Simulation summary

## V2Cu5Ni (P-4m2)
r²SCAN results
remark: doubtful: the cell and its end members may not have kept one structure
mixing energy relative to VNi3 and VCu3 in the I4/mmm structure: 14.35 meV per atom